At the r²SCAN level, U4FeSi3 (I4/mcm) shows a max. atomic moment of 2.63 Bohr magnetons, a magnetization of 0.00 T, an abs((N_↑ − N_↓)/(N_↑ + N_↓)) at EF of 0.0 % and an energy of the lowest non-ferromagnetic order relative to the ferromagnetic state of -16 meV per magnetic atom. According to BEEF-vdW against the same mixture, Nb3N5 (Cmcm) (compare: mixture) has a BEEF-vdW energy relative to the mixture of competing phases of 61 meV/atom. At the r²SCAN level, Ru2Si (I4/mmm) shows an atomic volume of 12.8 Å3/atom. At the GGA-PBE level, Rh2Sb (Pnma) shows a shear elastic modulus of 50.6 GPa and an E-modulus of 138 GPa. At the r²SCAN level, Na3AuO (Pm-3m) shows an atomic volume of 18.6 Å3/atom. According to AFQMC on cohesion (with the RPA's size correction), Be3N2 (P63/mmc) has an AFQMC cohesive energy of 5.25 eV/atom and a correlation fraction of the cohesive energy (E_coh^corr/E_coh) of 30 %. According to GGA-PBE, Li5Al2Cr3O10 (P-1) has a ΔEf of -2.32 eV/atom. According to r²SCAN, Bi2CuO4 (I4cm) has a crystal density of 8.35 g/cm^3, a formation energy ΔEcp relative to the most competing phases of 88 meV/atom and an energy of cohesion of 3.91 eV/atom. When Bi2CuO4 (P4/ncc) is measured, the density is 8.56 g/cm³. At the HSE level, SbTeI (Pnma) shows a calculated Eg^dir of 1.63 eV. According to r2SCAN+rVV10, GeB4O8 (C2/c) has a crystal density of 2.97 g/cm^3, a formation energy ΔEcp relative to the most competing phases of 55 meV/atom and an energy of cohesion of 6.37 eV/atom. At the r²SCAN level, BaMg2As2 (Pnma) shows a net magnetic moment μ of 0.00 μ_B/atom. At the r²SCAN level, RuCu2H6 (Fm-3m) shows a calculated bandgap energy of 0.00 eV. At the r2SCAN+U level, K4Mn3F11 (P4mm) shows a crystal density of 3.06 g/cm^3 and a formation energy ΔEcp relative to the most competing phases of 45 meV/atom. According to r2SCAN+rVV10, Sr(OH)F·2H2O (Pmc21) has a net magnetic moment μ of 0.00 μ_B/atom. At the GGA-PBE level, A15 Mo3Al (Pm-3n) shows an atomic volume of 15.3 Å3/atom. According to r²SCAN, BPO4 (P2/c) has a net magnetic moment μ of 0.00 μ_B/atom. According to GGA-PBE, YRhP (P-62m) has an atomic volume of 17.2 Å3/atom. According to GGA-PBE, Eu2NBr2 (P-3m1) has an atomic volume of 27.7 Å3/atom. At the HSE level, Li2LuYO4 (P21) shows an atomic volume of 10.7 Å3/atom. According to HSE, Cs2AuSbBr6 (Fm-3m) has a calculated Eg^dir of 1.81 eV. At the r²SCAN level, Cu6IrO8Cl (Fm-3m) shows an atomic volume of 11.6 Å3/atom. At the r²SCAN level, Fe2PtGe (I-4m2) shows a net magnetic moment μ of 1.46 μ_B/atom. According to r2SCAN+D4, tetragonal GeP (I4mm) has a crystal density of 4.88 g/cm^3, a formation energy ΔEcp relative to the most competing phases of 76 meV/atom and an electronic DOS g(EF) of 0.19 per eV per atom. In the lab, it shows a density of 4.9 g/cm³ (tetragonal high-pressure phase (distorted NaCl), quenched, X-ray density). At the r²SCAN level, YCr2Si2 (I4/mmm) shows a max. atomic moment of 2.89 Bohr magnetons, a magnetization of 0.00 T, an abs((N_↑ − N_↓)/(N_↑ + N_↓)) at EF of 0.0 % and an energy of the lowest non-ferromagnetic order relative to the ferromagnetic state of -331 meV per magnetic atom.